Calculated properties

DFT (r2SCAN) gives anhydrous magnesium sulfate (MgSO₄) (Cmcm) a shear modulus (Hill average) of 58.12 GPa, a Young's modulus (Hill average) of 140.3 GPa, a Poisson's ratio (Hill average) of 0.207, a longitudinal speed of sound in a polycrystal of 7.177 km/s and a transverse speed of sound in a polycrystal of 4.362 km/s.